Calculated properties

| Formula | System | Theory | Remark | Core-level C 1s binding energy (from the vacuum level of the adsorbate-free surface, calibrated to one measured line) [eV] |
|---|---|---|---|---|
| SiO$_{2}$ (amorphous, dried, strained and exposed Si, free OH: 1.4/nm²) | C atom (in C6H16HfN2; bonded to 3 H and N; C-N 1.44 Å) of reacted Hf(NEtMe)4 (split into C6H16HfN2 (on O and Si) and 2 × C3H8N (on Si)), θ = 0.69 nm⁻² | PBEsol ΔSCF on r2SCAN+rVV10 geometries | its lab check passed, but had no case like this; one small patch, and a learned potential made the glass; the surface is metastable, as it has a lower form; other products may be lower | 291.24 |